Calculated properties

DD-PBE0 on HSE06 geometries run on α-quartz SiO2 in P3221, C on O's site next to Ge on Si's site, charge 0, spin 1, about C1 symmetry, nucleus: C with 1 Si at 1.79 Å and 1 Ge at 1.85 Å, part of the defect and with the most spin finished: ¹³C isotropic hyperfine parameter a_iso = 146 MHz, dipolar part of the ¹³C hyperfine interaction, (A∥ − A_iso)/2 = -37.1 MHz, site spin magnetisation (Voronoi-cell integration) = 1.750 electrons
r²SCAN+rVV10//rev-vdW-DF2 run on Ni/Si-terminated NiSi(111) with adsorbed CH₂CCH (remark: the same calculation in rev-vdW-DF2 missed its lab check) finished: formation energy relative to CH₄(g) and H₂(g) = 2.93 eV
r²SCAN+rVV10 run on H-covered Si(001)-(2×1) with rebonded SB step edges, apart from the reacting sites, reaction SiHCl3(g) → SiHCl2* + Cl* (dissociative adsorption) at two neighbouring rebonded atoms at a step's foot (bare Si and bare Si), 4.73 nm² surface cell (remark: not checked against measurements) finished: reactant adsorption energy (negative if bound) = -0.39 eV, reaction energy with the separated reactants as the zero of energy, to the product = -2.48 eV
r²SCAN run on chlorine interstitial (Cl_i) in a-In-Ga-Zn-O with In:Ga:Zn = 1:3:2, at a site where it rests at charge -1 as a chloride ion, with Cl bonded to Ga at 2.42 Å, In at 2.70 Å, Zn at 2.78 Å, Fermi level at the conduction band minimum, against ½Cl2 (remark: a learned potential made the glass; not checked against measurements; one site in one model) finished: E_form, charge state -1 = -1.03 eV
ωB97M-V//ωB97X-D3(BJ) run on gaseous Cu(thd), name: (2,2,6,6-tetramethyl-3,5-heptanedionato)copper (remark: not checked against measurements; the double hybrid and the other functionals disagree) finished: vertical ionization energy = 7.89 eV, IE_ad = 7.52 eV
HSE06 run on rocksalt MgO, substitutional phosphorus impurity at the oxygen site (P_{O}), charge 0, spin 1/2, about D3d symmetry, nucleus: Mg with 6 O at 2.09 to 2.12 Å, 3.61 Å from the atom with the most spin, mean of 2 alike finished: e²qQ/h for ²⁵Mg = 0.52 MHz, site spin magnetisation (Voronoi-cell integration) = -0.001 electrons
HSE06 run on InGaZnO₄ in P2/m, zinc-on-indium antisite defect (Zn_{In}), no cation disorder, lowest-energy defect geometry at each charge (remark: the supercell may bias an open shell's anisotropy; not checked against measurements) finished: lowest eigenvalue of the elastic dipole tensor in charge state 0 (positive for lattice expansion) = -7.9 eV, second-largest principal component of the elastic dipole tensor for charge state 0 (positive if the defect expands the lattice) = -6.9 eV, largest eigenvalue of the defect force-dipole tensor at charge 0 (positive when the defect expands the lattice) = -2.1 eV
RPBE run on hcp Ru in P6₃/mmc, substitutional sulfur dopant (S_{Ru}) (remark: the same calculation in PBEsol missed its lab check) finished: V_rel = 1.8 Å^3, slope of the defect formation energy versus biaxial strain in the (001) plane (tensile positive) = -2 meV/%, dE_f/dε (uniaxial stress ∥ [100], tensile ε > 0) = -1 meV/%
r²SCAN on r²SCAN+rVV10 geometries run on am-Al₂O₃ with a surface OH concentration of 7.2 per nm², surface Al atom (bonded to 4 O, and to C of the adsorbate; 1.5 Å below the adsorbate-free surface's top heavy atom) beside reacted ZnEt2 (split into C2H5Zn (on O) and C2H5 (on Al)), adsorbed at an areal density of 0.45/nm² (remark: one small patch, and a learned potential made the glass; the surface is metastable, as it has a lower form; other products may be lower) finished: initial-state Bader charge of Al (no core hole) = 2.46 e, final-state partial charge on Al from Bader analysis, including the charge of the core hole = 2.76 e
r²SCAN run on RuAl in Pm3̄m, interstitial phosphorus diffusion, highest TS for 3D diffusion, P coordination: 2 Al + 4 Ru, off-lattice host Al (remark: rough, from a coarse k-mesh) finished: V_rel = 20.3 Å^3
r²SCAN run on Ta in Im3̄m, free-standing (100) slab, 0.5 nm thick,, 3-layer slab at 300 K, current in the [011] direction (remark: not checked against measurements) finished: ballistic electrical conductance per unit width with a rigid -0.2 eV shift of the Fermi level = 7.99 G₀/nm, ballistic electrical conductance per unit width with a rigid -0.1 eV shift of the Fermi level = 7.60 G₀/nm, ballistic electrical conductance per unit width with a rigid +0.1 eV shift of the Fermi level = 5.94 G₀/nm, ballistic electrical conductance per unit width with a rigid +0.2 eV shift of the Fermi level = 4.57 G₀/nm
r²SCAN-D4//ωB97X-D3(BJ) run on gaseous SbMe2(NCO), name: (isocyanato)dimethylantimony (remark: not checked against measurements) finished: vertical ionization energy = 8.75 eV, IE_ad = 8.41 eV, AEA = 0.56 eV, anion vertical electron detachment energy (VEDE) = 1.99 eV
rev-vdW-DF2//r²SCAN+rVV10 run on otherwise clean GaAs(110), reaction Ga(CH3)2* → GaCH3* + CH3* (decomposition of an adsorbed fragment; the group's CH3 moves to a surface Ga atom that is bonded to its site, and its Ga atom bonds to a surface As atom that is two bonds from its site) at two bonded surface atoms (Ga-CH3 and As-Ga(CH3)2), 1.35 nm² cell (remark: not checked against measurements) finished: ΔE_rxn = 0.23 eV
r²SCAN-D4/SMD//B3LYP-D4 with no outer waters run on aqueous ligand substitution [MoF₅(OH)]⁻ + HF → [MoF₆]⁻ + H₂O (remark: not checked against measurements, and ωB97M-V/SMD's mean absolute error on binding constants is 8.1 log units) finished: log K at 25 °C = 4.8
r²SCAN-D4//PBE0-D3(BJ) run on gas-phase reaction SiMe3(OMe) + HF → SiMe3F + MeOH (remark: not checked against measurements; the barrier from the reactants' complex may be much higher) finished: enthalpy of activation at 298 K (one step, relative to separated reactants) = 59.9 kJ/mol
RPBE//rev-vdW-DF2 run on Al/Rh-terminated RhAl(110) with adsorbed AlH(CH₃)₂Cl (remark: the same calculation in rev-vdW-DF2 missed its lab check; a bond is so stretched that an adsorbate may be little more than its pieces; some starts fell apart, so it may be short-lived) finished: formation energy (reference phases: Al(s), CH₄(g), HCl(g), H₂(g)) = -0.66 eV
ωB97M-V//ωB97X-D3(BJ) run on the gas-phase ion-pair formation e⁻ + SnMe3(OAc) → SnMe3⁺ + OAc⁻ + e⁻ (remark: not checked against measurements) finished: thermochemical threshold at 0 K = 7.29 eV
r²SCAN run on O-site F dopant in amorphous InGaZnO (In/Ga/Zn = 1/1/2), averaged across sites, E_F at the CBM, relative to half the F₂ and half the O₂ energies (remark: a learned potential made the glass; not checked against measurements; some of its traps are shallow in r2SCAN, and may ionise in a larger cell) finished: E_form, charge state -1 = 0.59 eV
r²SCAN+rVV10 run on SF₆ adsorbed on bare TiSi₂(001), Strukturbericht type C54, coverage 0.64 per nm², reacted: split into SF3 (on Si) and 3 × F (on Ti), 3 S-F bonds opened (remark: the thin slab distorts; the surface is metastable, as it has a lower form) finished: closest bonding distance of adsorbate S to surface Si = 2.52 Å, closest bonding distance of adsorbate F to surface Ti = 1.79 Å
transition-state theory on r²SCAN+rVV10 run on bare TiN(100), butylamine adsorbed, 1.16 nm² cell (remark: not checked against measurements) finished: activation energy for molecular desorption from the Arrhenius equation at 250 °C = 1.23 eV, log10 of the pre-exponential factor for molecular desorption in s⁻¹ at 250 °C = 17.9, log10[k_des,mol (s⁻¹)] at 150 °C = 3.2, log10[k_des,mol (s⁻¹)] at 250 °C = 6.0, log10[k_des,mol (s⁻¹)] at 350 °C = 7.9, log10[k_des,mol (s⁻¹)] at 450 °C = 9.3
optB88-vdW//rev-vdW-DF2 run on AlH adsorbed on the Mo (110) facet (remark: the same calculation in rev-vdW-DF2 missed its lab check; some starts fell apart, so it may be short-lived) finished: formation energy referenced to solid aluminum and H₂ gas = -0.90 eV
one-shot HSE06 on r²SCAN+rVV10 orbitals and geometries run on free-standing (110) slab of polar orthorhombic (Pca21) HfO₂ with 8 cation layers, polar axis along c, under -3% biaxial strain, clean surfaces (remark: not checked against measurements; it may have no barrier to the lower form; only metastable; the k-mesh can miss a band edge) finished: electron affinity (EA) based on the bulk conduction band edge, averaged over the top and bottom surfaces = 0.63 eV
r²SCAN+rVV10 run on polar orthorhombic (Pca21) HfO2 with N on 1.56% of the anion sites and F on 1.56% of the anion sites, supercell of Hf₃₂O₆₂NF, σ_ij = 0 for all components finished: effective coordination of F atoms = 3.0, average bond length of F = 2.240 Å
CCSD(T)//ωB97X-D3(BJ) (ωB97X-V for some structures) run on Ru(C₆H₆) + SiH₂Cl₂ → RuH(SiHCl₂)(C₆H₆) (gas phase, oxidative addition) (remark: the same calculation in ωB97M-V missed its lab check on transition metals' reaction enthalpies) finished: enthalpy change from reactants to products at 298 K = -263.0 kJ/mol